Simulation summary

When Ca3FeO4 (Pm-3m) is calculated with GGA-PBEsol, the V/N is 12.5 Å³ per atom.

When ZnCoSr3O6 (R-3c) is calculated with PBEsol+DMFT, the long-time d-shell moment in the paramagnet (maximum over sites) is 1.021 Bohr magnetons and the maximum equal-time d-shell moment is 1.558 Bohr magnetons.

We ran GGA-PBEsol on SnSr3BaS5 (Cm) (remark: doubtful) and found that its reflectivity at 589 nm is 16.61 %, its refractive index at 589 nm is 2.376 and its optical extinction coefficient at a wavelength of 589 nm is 0.005.

When the (11-20) facet of ZnAuMgBa (R3m) (7.0 Å slab) is calculated with HSE12s+SOC (remark: doubtful), the average DOS within approximately ±0.2 eV of the Fermi level is 0.526 states/eV per atom.

We ran r2SCAN+D4 on a substitutional nitrogen impurity at the oxygen site (next to 1 Cd and 3 Zn) in Zn5CdO6 (C222) (on 1 of 12 sublattice sites) and found that its M_tot per cell is 1 Bohr magnetons and its max. atomic spin moment ms is 0.542 Bohr magnetons.

We ran r²SCAN on CsCl-type ZnRh and found that its average DOS within approximately ±0.2 eV of the Fermi level is 0.579 states/eV per atom and its mean carrier speed at the Fermi energy is 6.074 10⁵ m/s.

When a nanosheet of CrInS3 is calculated with GGA-PBEsol, the max. atomic spin moment ms is 2.729 Bohr magnetons.

When Al4YMg (Immm) is calculated with r2SCAN+rVV10, the E_f is -0.29 eV/atom.